Calculated properties

Al3 Co1 in Pm-3m, no. 221 | PET-OMat-S (machine-learned potential) | longitudinal sound speed in the polycrystalline material: 7.093 km s⁻¹ | vt (polycrystal): 3.806 km s⁻¹ | Debye temperature (elastic): 530.4 K
L12 Fe3Pt | EAM (force field) | longitudinal sound speed in the polycrystalline material: 4.051 km s⁻¹ | vt (polycrystal): 1.690 km s⁻¹ | Debye temperature (elastic): 249.1 K